First-principles data

Q: What does HSE06 hybrid DFT give for AlPS<sub>2</sub>Te<sub>2</sub> (space group C2)?
A: The computed minimum direct band gap is 1.052 eV.

Task: estimate the GGA-PBEsol result for BiLiO<sub>3</sub> (space group R-3c) (fixed LiNbO<sub>3</sub> cell).
Answer: computed minimum direct band gap 1.240 eV
In the lab, unstrained BiLiO3 (Pccn) shows an optical gap of 1.7 eV (diffuse reflectance).

Q: What does r2SCAN meta-GGA give for CuAu-I ordered As<sub>2</sub>GaIn?
A: The V/N is 25.5 Å³ per atom.

Task: estimate the GGA-PBE result for BiO<sub>3</sub>Sc (space group I4/mcm).
Answer: density ρ 6.446 g/cc, average nearest-neighbour interatomic distance 2.262 Å, lattice parameter a 6.095 Å, lattice parameter c 8.373 Å and ⟨d⟩ from the Bi site to its 6 NNs 2.264 Å